DFT results

Task: estimate the r2SCAN+rVV10 result for initially bare bixbyite In2O3(111), after replacing 6.8 O per nm² by 2 F each (1.78 nm² cell) (remark: a rebuilt layer, which a real surface needn't reach).
Answer: valence-band maximum (VBM) of the upper half-slab on the absolute vacuum scale -7.88 eV and E_LUMO − E_vac for the upper half of the slab -5.83 eV

Task: estimate the r2SCAN+rVV10 result for a reorganized amorphous SiO2 surface with free OH sites after HCl adsorption to a coverage of 2.8 nm⁻² (1.45 nm² surface cell) (remark: a rebuilt layer, which a real surface needn't reach; one patch of a glass that a learned potential made).
Answer: valence-band maximum (VBM) of the upper half-slab on the absolute vacuum scale -8.35 eV and E_LUMO − E_vac for the upper half of the slab -2.29 eV

Task: estimate the HSE06//r2SCAN+rVV10 result for a rearranged form of bare β-Si3N4(0001), after replacing 2 N by 3 O at 5.3 places per nm² (1.50 nm² surface cell) (remark: a rebuilt layer, which a real surface needn't reach; the slab may be too thin).
Answer: valence-band maximum (VBM) of the upper half-slab on the absolute vacuum scale -7.94 eV and E_LUMO − E_vac for the upper half of the slab -2.92 eV

Task: estimate the HSE06//r2SCAN+rVV10 result for InGaZnO4 (amorphous, OH-terminated, rearranged) with F substituted for OH at an areal density of 5.2 nm⁻² (1.16 nm² surface cell) (remark: one patch of a glass that a learned potential made).
Answer: valence-band maximum (VBM) of the upper half-slab on the absolute vacuum scale -8.83 eV and E_LUMO − E_vac for the upper half of the slab -5.34 eV

Task: estimate the r2SCAN+rVV10 result for the surface obtained by adsorbing 2.6 HBr per nm² on the bare (101) face of anatase TiO2 (1.16 nm² surface cell).
Answer: valence-band maximum (VBM) of the upper half-slab on the absolute vacuum scale -7.33 eV and E_LUMO − E_vac for the upper half of the slab -5.62 eV

Task: estimate the r2SCAN+rVV10 result for OH-terminated β-Ga2O3(010) (5.8 terminal and 5.8 bridging groups per nm²) after exchange of 11.6 OH groups per nm² for bromine (1.37 nm² surface cell) (remark: a rebuilt layer, which a real surface needn't reach).
Answer: valence-band maximum (VBM) of the upper half-slab on the absolute vacuum scale -7.65 eV and E_LUMO − E_vac for the upper half of the slab -4.99 eV

Task: estimate the r2SCAN+rVV10 result for silicon (100)-(2×1) with a single hydrogen on each dimer atom (1.18 nm² surface cell).
Answer: valence-band maximum (VBM) of the upper half-slab on the absolute vacuum scale -5.22 eV and E_LUMO − E_vac for the upper half of the slab -3.77 eV

Task: estimate the r2SCAN+rVV10 result for HCl-covered hydroxylated α-Al2O3(0001) (bridging OH 15.3 nm⁻², HCl 5.8 nm⁻²) (1.37 nm² surface cell).
Answer: valence-band maximum (VBM) of the upper half-slab on the absolute vacuum scale -8.52 eV and E_LUMO − E_vac for the upper half of the slab -2.03 eV